| Crystal | Theory | Result |
|---|---|---|
| B-on-Si defect in atomic layer 5 (site 4, next to 4 Si atoms) of the Si/amorphous Ti₀.₅₀Si₀.₅₀ junction, sample 1 | a tunnelling model on HSE06 + spin-orbit coupling | base-10 logarithm of the contact resistivity in Ω·cm² -9.20 |
| S dopant occupying Ge site 3 in plane 2 of an amorphous Ti₀.₅₀Ge₀.₅₀ contact to Ge (1 Ti and 4 Ge nearest neighbors, sample 2) | PET-MAD (a learned potential, unrelaxed) | segregation energy ΔE_seg vs. bulk -1.03 eV |
| As migration in the +1 charge state along the Si⁰–Si²⁺–O path at the Si(110)/SiO₂ interface under +3.0% strain (model A, entry 40, Si–Si distance 2.33 Å, Si–O–Si angle 145°) | PET-MAD (a learned potential) | energy difference for the hop (final minus initial) 0.656 eV; migration barrier 1.74 eV |
| a (20-21) grain boundary in Ru with C in hole 2 and S for its tight atom | PET-MAD (a learned potential) | E_seg per defect -0.669 eV; GB expansion eGB 0.844 angstrom |
| S dopant occupying Si site 1 in plane 1 of an amorphous Ti₀.₃₃Si₀.₆₇ contact to Si (2 Ti and 3 Si nearest neighbors, sample 1) | r²SCAN | dopant-induced volume change 0.470 Å³; energy retained once the dopant has been removed 0.00036 eV; residual volume change after dopant removal (absolute value) 0.13 Å³ |
| Σ3(112) GB in Mo with one vacancy at the large-volume site and one at the small-volume site, in a 2× supercell | PET-MAD (a learned potential) | E_seg per defect -0.594 eV; grain boundary energy (GBE) 3.28 J/m^2; GB expansion eGB 0.566 angstrom |
| Ir Σ11(113) GB with P substituted at its most open site | r2SCAN (VASP, on a learned potential's structure, coarse mesh) | E_seg per defect -1.66 eV; grain boundary energy (GBE) -1.53 J/m^2 |
| N hopping along O-Si⁴⁺-S(for O) in amorphous SiO2, model A (around 79: Si-O-Si 137° and 138°) at -3.0% strain | HSE06 | defect formation energy relative to the atom in c-Si 2.90 eV; energy difference for the hop (final minus initial) -1.79 eV; migration barrier 1.54 eV |